Computed values

Q: What does LDA give for the Au3Mn(100) surface (I4/mmm) (6.0 Å film)?
A: The net magnetic moment is 1.06 μB per atom.

Q: What does AM05 give for Zn2Pd3Ti (P4/mmm)?
A: The net magnetic moment is 0.03 μB per atom.

Task: estimate the SCAN+rVV10 result for a nanosheet of MnS2 (P-3m1) (3 layers).
Answer: net magnetic moment 1.00 μB per atom

Q: What does LDA give for a (110) slab of CuPt2Co (about 8 Å thick, with Ir for the outermost Co)?
A: The net magnetic moment is 0.48 μB per atom.

Q: What does PBEsol give for the (110) surface of NdN (Fm-3m) (5.3 Å film)?
A: The net magnetic moment is 1.50 μB per atom.

Q: What does BEEF-vdW give for the GaVO3(010) surface (Cmcm) (12.1 Å film) (remark: not the ground state)?
A: The net magnetic moment is 0.40 μB per atom.

Task: estimate the vdW-DF result for FeSrCa2O6 (I4/m) (remark: doubtful: the run may have ended in a false, metastable or unconverged electronic or spin state).
Answer: net magnetic moment 0.26 μB per atom

Q: What does HSE06+D3(BJ) give for a nanosheet of orthorhombic CuGeO3 (1 layer) (remark: not the ground state)?
A: The net magnetic moment is 0.20 μB per atom.

Task: estimate the PBEsol result for a (10-10) slab of CuZr6As2 (about 13 Å thick (on the ordered crystal's own axes), with Nb for the outermost Zr) (remark: doubtful).
Answer: net magnetic moment 0.12 μB per atom

Task: estimate the N12 result for TaCrAlC (P-6m2).
Answer: net magnetic moment 0.10 μB per atom

Q: What does LDA give for AlNi4 (Imma)?
A: The net magnetic moment is 0.12 μB per atom.

Task: estimate the PBEsol result for the (11-20) surface of Ir2CoPt (R3m) (4.0 Å film).
Answer: net magnetic moment 0.54 μB per atom

Q: What does HSE12 give for a (0001) slab of Sn3Ni2 (about 11 Å thick, with Co for the outermost Ni)?
A: The net magnetic moment is 0.23 μB per atom.

Q: What does rev-vdW-DF2+U give for UO2Br (Cmcm)?
A: The net magnetic moment is 0.25 μB per atom.

Task: estimate the LDA result for L12 Mn3Sb (Pm-3m).
Answer: net magnetic moment 2.26 μB per atom

Q: What does PBEsol give for the (100) surface of CeRuAsO (P4/nmm) (12.2 Å film)?
A: The net magnetic moment is 0.14 μB per atom.

Task: estimate the r2SCAN result for VOF (Pnma).
Answer: net magnetic moment 0.67 μB per atom

Q: What does SOGGA give for CuGdGe (P63/mmc)?
A: The net magnetic moment is 2.35 μB per atom.

Task: estimate the PBEsol result for the PtNi2F8(001) surface (C2/m) (12.5 Å film) (remark: not the ground state).
Answer: net magnetic moment 0.36 μB per atom

Q: What does HSE06 give for the GaNiFe2 inverse Heusler alloy(110) surface (8.0 Å film)?
A: The net magnetic moment is 1.58 μB per atom.

Q: What does r2SCAN give for the Ir2Cr(10-10) surface (P-62m) (6.2 Å film)?
A: The net magnetic moment is 0.72 μB per atom.

Q: What does HISS give for Fe2Co2PtNi (P-3m1)?
A: The net magnetic moment is 1.85 μB per atom.

Task: estimate the r2SCAN result for the SnPdU(10-10) surface (P63/mmc) (17.0 Å film).
Answer: net magnetic moment 0.98 μB per atom

Q: What does r2SCAN give for the Ni2Co(001) surface (Immm) (14.7 Å film)?
A: The net magnetic moment is 1.08 μB per atom.

Task: estimate the HSE12 result for the NiNaO2(100) surface (Pmmn) (5.6 Å film).
Answer: net magnetic moment 0.50 μB per atom

Q: What does PBEsol give for the Co4MoNb(10-10) surface (P-3m1) (4.0 Å film) (remark: doubtful)?
A: The net magnetic moment is 0.38 μB per atom.

Task: estimate the r2SCAN result for Fe2Sc4SiGe3 (Cm).
Answer: net magnetic moment 0.30 μB per atom

Q: What does LDA give for a nanosheet of Mn2PbBr6 (C2/m) (1 layer)?
A: The net magnetic moment is 1.11 μB per atom.

Q: What does HSE06 give for Sr2MnTeO6 (I4/m) (remark: not the ground state)?
A: The net magnetic moment is 0.50 μB per atom.

Q: What does r2SCAN give for the AuFeSr2O6(11-20) surface (R-3) (5.6 Å film) (remark: not the ground state)?
A: The net magnetic moment is 0.30 μB per atom.

Q: What does HSE03 give for the NiCoSi(110) surface (Pnma) (7.3 Å film)?
A: The net magnetic moment is 0.59 μB per atom.

Q: What does HISS give for Cu2CoRuTi4 (P4mm)?
A: The net magnetic moment is 0.21 μB per atom.